binary-encounter-Bethe (BEB) theory on G0W0 levels//ωB97X-D3(BJ) predicts that gaseous SnMe2F (name: fluorodimethyltin) (remark: not checked against measurements) has a total electron-impact ionization cross section at 10 eV of 0.211 Å², a total electron-impact ionization cross section at 12 eV of 0.625 Å², a total electron-impact ionization cross section at 15 eV of 1.60 Å², a total electron-impact ionization cross section at 20 eV of 4.28 Å², a total electron-impact ionization cross section at 30 eV of 7.97 Å² and a total electron-impact ionization cross section at 50 eV of 10.9 Å². binary-encounter-Bethe (BEB) theory on G0W0 levels//ωB97X-D3(BJ) predicts that gaseous Mo(CO)5(PF3) (name: pentacarbonyl(trifluorophosphine)molybdenum) (remark: not checked against measurements) has a total electron-impact ionization cross section at 10 eV of 0.687 Å², a total electron-impact ionization cross section at 12 eV of 1.60 Å², a total electron-impact ionization cross section at 15 eV of 2.98 Å², a total electron-impact ionization cross section at 20 eV of 7.18 Å², a total electron-impact ionization cross section at 30 eV of 15.3 Å² and a total electron-impact ionization cross section at 50 eV of 22.9 Å². binary-encounter-Bethe (BEB) theory on G0W0 levels//ωB97X-D3(BJ) predicts that gaseous MoCl2(CO)3 (name: tricarbonyldichloromolybdenum) (remark: not checked against measurements; a ground state's spin is unsure) has a total electron-impact ionization cross section at 10 eV of 0.286 Å², a total electron-impact ionization cross section at 12 eV of 0.922 Å², a total electron-impact ionization cross section at 15 eV of 3.14 Å², a total electron-impact ionization cross section at 20 eV of 7.31 Å², a total electron-impact ionization cross section at 30 eV of 13.8 Å² and a total electron-impact ionization cross section at 50 eV of 19.3 Å². binary-encounter-Bethe (BEB) theory on G0W0 levels//ωB97X-D3(BJ) gives gaseous VO(OMe)2 (name: dimethoxooxovanadium) (remark: not checked against measurements) a total electron-impact ionization cross section at 10 eV of 0.0475 Å², a total electron-impact ionization cross section at 12 eV of 0.349 Å², a total electron-impact ionization cross section at 15 eV of 1.69 Å², a total electron-impact ionization cross section at 20 eV of 4.65 Å², a total electron-impact ionization cross section at 30 eV of 9.15 Å² and a total electron-impact ionization cross section at 50 eV of 13.3 Å². binary-encounter-Bethe (BEB) theory on Hartree-Fock orbitals with an ωB97M-V threshold gives gaseous CoMe(CO)2 (name: dicarbonyl(methyl)cobalt) (remark: not checked against measurements; its ionization threshold is unsure) a total electron-impact ionization cross section at 10 eV of 0.323 Å², a total electron-impact ionization cross section at 12 eV of 0.752 Å² and a total electron-impact ionization cross section at 15 eV of 1.51 Å². binary-encounter-Bethe (BEB) theory on G0W0 levels//ωB97X-D3(BJ) gives gaseous GaCl2(NEt2) (name: dichloro(diethylamido)gallium) (remark: not checked against measurements) a total electron-impact ionization cross section at 10 eV of 0.150 Å², a total electron-impact ionization cross section at 12 eV of 0.519 Å², a total electron-impact ionization cross section at 15 eV of 2.94 Å², a total electron-impact ionization cross section at 20 eV of 8.30 Å², a total electron-impact ionization cross section at 30 eV of 15.8 Å² and a total electron-impact ionization cross section at 50 eV of 21.8 Å². binary-encounter-Bethe (BEB) theory on G0W0 levels//ωB97X-D3(BJ) gives gaseous nPrSH (name: 1-propanethiol) (remark: not checked against measurements) a total electron-impact ionization cross section at 10 eV of 0.139 Å², a total electron-impact ionization cross section at 12 eV of 0.586 Å², a total electron-impact ionization cross section at 15 eV of 2.01 Å², a total electron-impact ionization cross section at 20 eV of 5.05 Å², a total electron-impact ionization cross section at 30 eV of 9.38 Å² and a total electron-impact ionization cross section at 50 eV of 12.6 Å². binary-encounter-Bethe (BEB) theory on G0W0 levels//ωB97X-D3(BJ) gives gaseous YI3 (name: yttrium triiodide) (remark: not checked against measurements) a total electron-impact ionization cross section at 10 eV of 0.0541 Å², a total electron-impact ionization cross section at 12 eV of 2.69 Å², a total electron-impact ionization cross section at 15 eV of 7.28 Å², a total electron-impact ionization cross section at 20 eV of 12.6 Å², a total electron-impact ionization cross section at 30 eV of 18.4 Å² and a total electron-impact ionization cross section at 50 eV of 21.2 Å².